DFT results

compound & theory & remark & energy of a form that breaks surface bonds, relative to the lowest intact form [eV] \\
\hline
a 3-atom W cluster on bare monoclinic ZrO2(-111) & r2SCAN+rVV10 & this method missed its lab check; reactions weren't searched for, so a lower one may exist & -0.32 \\
a 3-atom Fe cluster on α-cristobalite SiO2(101) with 4.9 F per nm² & r2SCAN+rVV10 & this method missed its lab check; reactions weren't searched for, so a lower one may exist & -0.86 \\
Re_5 cluster on β-Si$_3$N$_4$(10$\bar{1}$0) with 4.5 NH$_2$ and 4.5 NH groups per nm² & r2SCAN+rVV10 & this method missed its lab check; reactions weren't searched for, so a lower one may exist & -3.64 \\
a 4-atom Ti cluster on monolayer MoTe2 & r2SCAN+rVV10 & this method missed its lab check; reactions weren't searched for, so a lower one may exist & -3.25 \\
Mn_2 on the Ru(0001) surface with θ_H = 1 ML in fcc hollows & r2SCAN+rVV10 & this method missed its lab check; reactions weren't searched for, so a lower one may exist & -0.86 \\
a 5-atom Re cluster on bare cubic TaN(100), distorted & PBEsol & a soft, vacancy-free slab, unlike the real crystal; the same calculation in r2SCAN+rVV10 missed its lab check; reactions weren't searched for, so a lower one may exist & -0.78 \\
4-atom Re cluster on bare C54 TiSi$_2$, (001) face & r2SCAN+rVV10 & the thin slab distorts; the surface is metastable, as it has a lower form; this method missed its lab check; reactions weren't searched for, so a lower one may exist & -2.66 \\
1T-HfS$_2$-monolayer-supported Pd4 cluster & r2SCAN+rVV10 & this method missed its lab check; reactions weren't searched for, so a lower one may exist & 0.07 \\
W_2 cluster on the clean α-MoO$_3$(010) surface & r2SCAN+rVV10 & this method missed its lab check; reactions weren't searched for, so a lower one may exist & -1.02 \\